First-principles data

formula & symmetry & system & method & remark & bulk modulus B$_0$ [GPa] & measured \\
\hline
hafnium nitride (HfN) & Fm$\bar{3}$m & keeping the InN lattice & PBEsol & doubtful & 195 & unstrained HfN (rock salt, Fm-3m): bulk modulus = 306 GPa (from single-crystal elastic constants) \\